Simulation summary

We ran rVV10 on trigonal Pd₂MnO₆ (space group P3̄1m) and found that its elastic constant C33 is 50.64 GPa, its elastic constant C44 is 15.52 GPa, its largest spin moment on one atom is 2.538 μB and its Poisson's ratio (Hill average) is 0.250. When tetragonal Ga₄InRhY (space group P4/mmm) is calculated with DFT (PBEsol), the elastic constant C33 is 171.4 GPa, the elastic constant C44 is 43.98 GPa, the Poisson's ratio (Hill average) is 0.284, the longitudinal speed of sound in a polycrystal is 4.607 km/s, the transverse speed of sound in a polycrystal is 2.529 km/s and the elastic Debye temperature is 317.4 K. When tetragonal Al₃AgRu₄Ti₂ (space group P4mm) is calculated with DFT (PBEsol), the elastic constant C33 is 231.3 GPa, the elastic constant C44 is 89.91 GPa, the Poisson's ratio (Hill average) is 0.291, the longitudinal speed of sound in a polycrystal is 6.118 km/s, the transverse speed of sound in a polycrystal is 3.320 km/s and the elastic Debye temperature is 456.0 K. We ran DFT (PBEsol) on CsAcSe2 (space group P63/mmc) and found that its elastic constant C33 is 50.45 GPa, its elastic constant C44 is 16.70 GPa, its Poisson's ratio (Hill average) is 0.274, its longitudinal speed of sound in a polycrystal is 3.066 km/s, its transverse speed of sound in a polycrystal is 1.710 km/s and its elastic Debye temperature is 169.7 K. We ran DFT (PBEsol) on tetragonal Ga₂In₂BSb₅ (space group I4̄m2) and found that its elastic constant C33 is 83.59 GPa, its elastic constant C44 is 33.97 GPa, its Poisson's ratio (Hill average) is 0.293, its Vickers hardness (empirical estimate) is 3.860 GPa, its longitudinal speed of sound in a polycrystal is 3.886 km/s and its transverse speed of sound in a polycrystal is 2.104 km/s. We ran DFT (PBEsol) on tetragonal Rh₄Ti (space group I4/mmm) and found that its elastic constant C33 is 379.5 GPa, its elastic constant C44 is 103.2 GPa, its Poisson's ratio (Hill average) is 0.338, its longitudinal speed of sound in a polycrystal is 5.853 km/s, its transverse speed of sound in a polycrystal is 2.897 km/s and its elastic Debye temperature is 403.1 K. We ran hybrid DFT (HSE06) on La4SnS3 (space group I4/mmm) and found that its elastic constant C33 is 180.0 GPa, its elastic constant C44 is 26.00 GPa, its highest zone-centre vibration of the computed cell is 255.9 cm⁻¹, its Poisson's ratio (Hill average) is 0.258, its longitudinal speed of sound in a polycrystal is 4.664 km/s and its transverse speed of sound in a polycrystal is 2.665 km/s. We ran DFT (PBEsol) on trigonal MoRuSi₄C₆ (space group P3m1) and found that its elastic constant C33 is 445.7 GPa, its elastic constant C44 is 90.02 GPa, its Poisson's ratio (Hill average) is 0.290, its longitudinal speed of sound in a polycrystal is 8.703 km/s, its transverse speed of sound in a polycrystal is 4.732 km/s and its elastic Debye temperature is 707.7 K. When hexagonal ScYLa₂O₆ (space group P6̄m2) is calculated with DFT (LDA), the elastic constant C33 is 359.5 GPa, the elastic constant C44 is 30.57 GPa, the highest zone-centre vibration of the computed cell is 656.8 cm⁻¹, the energy of mixing from LaYO3 and LaScO3 in the P-6m2 structure is 16.01 meV/atom, the Poisson's ratio (Hill average) is 0.350 and the longitudinal speed of sound in a polycrystal is 6.219 km/s. When Zn2GeTe4 (space group I-4) is calculated with DFT (PBEsol), the elastic constant C33 is 52.64 GPa, the elastic constant C44 is 26.03 GPa, the Poisson's ratio (Hill average) is 0.256, the longitudinal speed of sound in a polycrystal is 3.334 km/s, the transverse speed of sound in a polycrystal is 1.909 km/s and the elastic Debye temperature is 205.5 K. When tetragonal Rh₂SrB₂N (space group I4/mmm) is calculated with DFT (PBEsol), the elastic constant C33 is 339.6 GPa, the elastic constant C44 is 76.15 GPa, the Drude plasma energy (mean over directions) is 4.688 eV, the Drude plasma energy (in the basal plane) is 5.476 eV, the Drude plasma energy (along c) is 2.442 eV and the resistivity times mean free path, ρλ (mean over directions) is 15.18 10⁻¹⁶ Ω m². When tetragonal GaZrSc₂C (space group P4/mmm) is calculated with DFT (PBEsol), the elastic constant C33 is 312.9 GPa, the elastic constant C44 is 80.24 GPa, the Poisson's ratio (Hill average) is 0.190, the longitudinal speed of sound in a polycrystal is 7.026 km/s, the transverse speed of sound in a polycrystal is 4.346 km/s and the elastic Debye temperature is 550.5 K. When tetragonal Al₃Mo₄ (space group I4/mmm) is calculated with DFT (PBEsol), the elastic constant C33 is 266.7 GPa, the elastic constant C44 is 104.6 GPa, the Poisson's ratio (Hill average) is 0.283, the longitudinal speed of sound in a polycrystal is 6.614 km/s, the transverse speed of sound in a polycrystal is 3.641 km/s and the elastic Debye temperature is 488.9 K. We ran DFT (LDA) on tetragonal CuAgCaSi₂ (space group I4̄m2) and found that its elastic constant C33 is 189.6 GPa, its elastic constant C44 is 56.94 GPa, its Poisson's ratio (Hill average) is 0.283, its longitudinal speed of sound in a polycrystal is 5.670 km/s, its transverse speed of sound in a polycrystal is 3.121 km/s and its elastic Debye temperature is 404.6 K. When trigonal BiTiLaO₆ (space group P312) is calculated with DFT (PBEsol), the elastic constant C33 is 144.8 GPa, the elastic constant C44 is 52.55 GPa, the Poisson's ratio (Hill average) is 0.340, the longitudinal speed of sound in a polycrystal is 5.445 km/s, the transverse speed of sound in a polycrystal is 2.680 km/s and the elastic Debye temperature is 370.3 K. When hexagonal MoZnN₂ (space group P6₃/mmc) is calculated with DFT (PBEsol), the elastic constant C33 is 481.4 GPa, the elastic constant C44 is 61.21 GPa, the Poisson's ratio (Hill average) is 0.319, the longitudinal speed of sound in a polycrystal is 7.258 km/s, the transverse speed of sound in a polycrystal is 3.743 km/s and the elastic Debye temperature is 586.3 K. We ran DFT (PBEsol) on Ti2CB (space group P-3m1) and found that its elastic constant C33 is 359.8 GPa, its elastic constant C44 is 169.8 GPa, its Poisson's ratio (Hill average) is 0.233, its longitudinal speed of sound in a polycrystal is 9.404 km/s, its transverse speed of sound in a polycrystal is 5.549 km/s and its elastic Debye temperature is 834.2 K. We ran DFT (PBEsol) on BeZnSi2Sb4 (space group I-4) and found that its elastic constant C33 is 94.56 GPa, its elastic constant C44 is 45.68 GPa, its highest zone-centre vibration of the computed cell is 477.0 cm⁻¹, its Poisson's ratio (Hill average) is 0.245, its longitudinal speed of sound in a polycrystal is 4.640 km/s and its transverse speed of sound in a polycrystal is 2.695 km/s. When trigonal V₃TaC₂N₂ (space group P3m1) is calculated with DFT (PBEsol), the elastic constant C33 is 643.3 GPa, the elastic constant C44 is 231.6 GPa, the Poisson's ratio (Hill average) is 0.242, the longitudinal speed of sound in a polycrystal is 8.299 km/s, the transverse speed of sound in a polycrystal is 4.843 km/s and the elastic Debye temperature is 758.4 K. We ran DFT (PBEsol) on tetragonal ZrYGe (space group P4/nmm) and found that its elastic constant C33 is 184.3 GPa, its elastic constant C44 is 49.12 GPa, its Drude plasma energy (mean over directions) is 3.222 eV, its Drude plasma energy (in the basal plane) is 3.565 eV, its Drude plasma energy (along c) is 2.391 eV and its resistivity times mean free path, ρλ (mean over directions) is 16.44 10⁻¹⁶ Ω m². When trigonal Al₄Ga₂N₅P (space group P3m1) is calculated with hybrid DFT (HSE06), the elastic constant C33 is 342.1 GPa, the elastic constant C44 is 81.75 GPa, the Poisson's ratio (Hill average) is 0.268, the Vickers hardness (empirical estimate) is 14.26 GPa, the longitudinal speed of sound in a polycrystal is 8.622 km/s and the transverse speed of sound in a polycrystal is 4.852 km/s. When tetragonal Al₃AuNi₄ (space group P4/mmm) is calculated with DFT (PBEsol), the elastic constant C33 is 213.5 GPa, the elastic constant C44 is 119.1 GPa and the Poisson's ratio (Hill average) is 0.348. When hexagonal WS₂O (space group P6/mmm) is calculated with DFT (PBEsol), the elastic constant C33 is 403.6 GPa, the elastic constant C44 is 34.06 GPa, the highest zone-centre vibration of the computed cell is 587.4 cm⁻¹, the Poisson's ratio (Hill average) is 0.242, the longitudinal speed of sound in a polycrystal is 6.231 km/s and the transverse speed of sound in a polycrystal is 3.635 km/s. We ran DFT (PBEsol) on WRh5Al4 (space group P4/mmm) and found that its elastic constant C33 is 342.9 GPa, its elastic constant C44 is 146.0 GPa, its Poisson's ratio (Hill average) is 0.269, its longitudinal speed of sound in a polycrystal is 6.346 km/s, its transverse speed of sound in a polycrystal is 3.567 km/s and its elastic Debye temperature is 498.0 K. We ran DFT (r2SCAN) on tetragonal TaAlBa₂O₆ (space group P4/mmm) and found that its elastic constant C33 is 241.6 GPa, its elastic constant C44 is 133.1 GPa, its Poisson's ratio (Hill average) is 0.225, its longitudinal speed of sound in a polycrystal is 6.661 km/s, its transverse speed of sound in a polycrystal is 3.968 km/s and its elastic Debye temperature is 558.1 K. We ran DFT (PBEsol) on rhombohedral MoCa₃O₆ (space group R3) and found that its elastic constant C33 is 137.3 GPa, its elastic constant C44 is 53.47 GPa, its Poisson's ratio (Hill average) is 0.297, its longitudinal speed of sound in a polycrystal is 6.818 km/s, its transverse speed of sound in a polycrystal is 3.660 km/s and its elastic Debye temperature is 516.3 K. We ran hybrid DFT (HSE06) on tetragonal Zn₂NbZr₃ (space group P4/mmm) and found that its elastic constant C33 is 123.2 GPa, its elastic constant C44 is 66.36 GPa, its Poisson's ratio (Hill average) is 0.390, its longitudinal speed of sound in a polycrystal is 4.441 km/s, its transverse speed of sound in a polycrystal is 1.887 km/s and its elastic Debye temperature is 236.9 K. We ran DFT (PBEsol) on tetragonal Bi₃GaZr₂ (space group P4̄m2) and found that its elastic constant C33 is 165.0 GPa, its elastic constant C44 is 53.70 GPa, its Poisson's ratio (Hill average) is 0.231, its longitudinal speed of sound in a polycrystal is 3.988 km/s, its transverse speed of sound in a polycrystal is 2.360 km/s and its elastic Debye temperature is 270.8 K. We ran DFT (PBEsol) on tetragonal Pt₃YP (space group P4mm) and found that its elastic constant C33 is 333.7 GPa, its elastic constant C44 is 68.14 GPa, its Poisson's ratio (Hill average) is 0.324, its longitudinal speed of sound in a polycrystal is 4.603 km/s, its transverse speed of sound in a polycrystal is 2.351 km/s and its elastic Debye temperature is 304.8 K. When hexagonal ReTe₂ (space group P6₃/mmc) is calculated with optB88-vdW, the elastic constant C33 is 40.43 GPa, the elastic constant C44 is 10.57 GPa and the Poisson's ratio (Hill average) is 0.356. We ran DFT (PBEsol) on tetragonal Ga₂MgSc₃ (space group P4/mmm) and found that its elastic constant C33 is 83.23 GPa, its elastic constant C44 is 74.18 GPa and its Poisson's ratio (Hill average) is 0.277. When tetragonal AgCuLaGe₂ (space group I4̄m2) is calculated with DFT (PBEsol), the elastic constant C33 is 159.5 GPa, the elastic constant C44 is 63.49 GPa, the Drude plasma energy (mean over directions) is 4.540 eV, the Drude plasma energy (in the basal plane) is 4.538 eV, the Drude plasma energy (along c) is 4.543 eV and the resistivity times mean free path, ρλ (mean over directions) is 18.07 10⁻¹⁶ Ω m².